Calculated properties

compound, space group, theory, result
FrK2ScP2O8, "P-3m1, no. 164", r²SCAN, mean electron mass 1.70 electron masses
Pt2BaGeSi, "P4/nmm, no. 129", r²SCAN, permittivity at 633 nm (ε1) -8.2; permittivity at 633 nm (ε2) 15
HoNiO3, Pnma, r²SCAN+U, mean Bader charge (Ho) 2.21 e; mean Bader charge (Ni) 1.43 e; mean Bader charge (O) -1.21 e
Ac2NdK3Se6, "C2/m, no. 12", r²SCAN+rVV10, hole mass (at 23° from [101]) 1.1 m_e; hole mass (along b) 1.2 m_e; hole mass (at 18° from [10−1]) 2.9 m_e
ZnSnAs2 (zinc tin arsenide), "R3m, no. 160", r²SCAN+rVV10, "electrons per atom (filled shells, Zn 3d) 10; band centre from the Fermi level (filled shells, Zn 3d) -7.15 eV; electrons per atom (filled shells, Sn 5s) 1.3; band centre from the Fermi level (filled shells, Sn 5s) -8.46 eV; electrons per atom (filled shells, Sn 5p) 2.2; electrons per atom (filled shells, As 4s) 1.7"
ZnFe3, "Cmmm, no. 65", r²SCAN, bulk modulus 154 GPa
CoVSe4, Cm, r²SCAN+rVV10, elastic constant (C46) -17.2 GPa
W2Y2O9, "P21/c, no. 14", r²SCAN + SOC, r2SCAN gap with the coupling 3.62 eV
PtAg5Au4, P4/mmm, r²SCAN, shear modulus 31.8 GPa; Young's modulus 88.5 GPa; Poisson ratio 0.39; density 14.8 g/cm³; hydrostatic bulk modulus 136 GPa; universal anisotropy index 1.0
Bi3PSe3, "P21/m, no. 11", r²SCAN+rVV10, mean Bader charge (Bi) 1.04 e; mean Bader charge (P) -0.89 e; mean Bader charge (Se) -0.74 e
Zn9Sc2La, "R-3m, no. 166", r²SCAN, bulk modulus 86 GPa
Al9Mg2Sr, "R-3m, no. 166", r²SCAN, permittivity at 633 nm (ε1) -24; permittivity at 633 nm (ε2) 27
KNaO2H2, "I4/mcm, no. 140", r²SCAN, mean Bader basin volume (K) 18.6 Å³; mean Bader basin volume (Na) 8.5 Å³; mean Bader basin volume (O) 18.8 Å³; mean Bader basin volume (H) 3.1 Å³
PtLa2Ge3, "Fmmm, no. 69", r²SCAN, nearest neighbours (Pt–Ge) 2.45 Å; nearest neighbours (La–Ge) 3.30 Å; nearest neighbours (La–Pt) 3.31 Å
CdBiRbSe3, "P21/m, no. 11", r²SCAN+rVV10, energy of formation -0.83 eV per atom
Na2HgZnF8, P-1, HSE, computed band gap 1.55 eV
GdRhI, P-3m1, r²SCAN+rVV10, mean Bader charge (Gd) 1.69 e; mean Bader charge (Rh) -1.02 e; mean Bader charge (I) -0.67 e
CuAgBaS2, "Cmme, no. 67", r²SCAN, mean electron mass 0.57 electron masses
Nb2CuS4, "P3m1, no. 156", r²SCAN+rVV10, plasma frequency 2.40 eV; rms Fermi velocity 3.31 ×10⁵ m/s; resistivity times mean free path 29.5 ×10⁻¹⁶ Ω m²; lowest plasma frequency 0.43 eV; highest plasma frequency 2.93 eV; resistivity times mean free path along best axis 19.9 ×10⁻¹⁶ Ω m²
CoScC, "C2/m, no. 12", r²SCAN, colour CIELAB (L*) 76; colour CIELAB (a*) 0.00; colour CIELAB (b*) 2; colour CIELAB (C*) 2
ZnAuPdTi, "F-43m, no. 216", r²SCAN, states at Fermi level with spin-orbit coupling 0.72 per eV per atom
ScNiLa2S5, "Cmc21, no. 36", r²SCAN, log moment slope with log volume 0.57; hydrostatic bulk modulus 81.9 GPa
In4ICl3, "Cmmm, no. 65", HSE, computed least direct gap 1.40 eV; computed band gap with spin-orbit coupling 1.35 eV; computed least direct gap with spin-orbit coupling 1.35 eV
Au2Pd3Ta, "Cmmm, no. 65", r²SCAN, elastic constant (C11) 259 GPa; elastic constant (C12) 153 GPa; elastic constant (C13) 161 GPa; elastic constant (C22) 251 GPa; elastic constant (C23) 162 GPa; elastic constant (C33) 269 GPa
Mo2Ba3O8, "C2, no. 5", r²SCAN+U, hole mass (at 10° from the normal to the bc plane) 14 m_e; hole mass (along b) 22 m_e
Ta3W2Mo, Cmmm, r²SCAN, states at the Fermi level per eV per atom of its element (Ta 5d) 0.48; states at the Fermi level per eV per atom of its element (W 5d) 0.75; states at the Fermi level per eV per atom of its element (Mo 4d) 0.73
OsRuSrO6, "P312, no. 149", r²SCAN, mean electron mass 5.30 electron masses
NiFe3, "Pm-3n, no. 223", r²SCAN, reflectance (450 nm) 60 %; reflectance (550 nm) 60 %; reflectance (633 nm) 63 %; reflectance (650 nm) 64 %
Al8NiSc2, "P4/mmm, no. 123", r²SCAN, interband ε2 (0.5 eV) 22; interband ε2 (0.75 eV) 24; interband ε2 (1 eV) 25; interband ε2 (1.25 eV) 22; interband ε2 (1.5 eV) 24; interband ε2 (2 eV) 26
Au2CuGeTe4, "I-4, no. 82", r²SCAN+rVV10, reflectance (450 nm) 35 %; reflectance (550 nm) 28 %; reflectance (633 nm) 26 %; reflectance (650 nm) 27 %
Ir5Nb4Mg, "P4/mmm, no. 123", r²SCAN, unscreened plasma energy of free electrons 6.48 eV; least unscreened plasma energy over polarisations 5.30 eV; lowest plasmon 13.24 eV; sunlight absorbed by an opaque piece 37 %; daylight through a 10 nm film 14 %; width of hyperbolic range 0.00 eV
Pb2MgO2Cl2, C2/m, r²SCAN+rVV10, mean Bader charge (Pb) 1.31 e; mean Bader charge (Mg) 1.74 e; mean Bader charge (O) -1.34 e; mean Bader charge (Cl) -0.84 e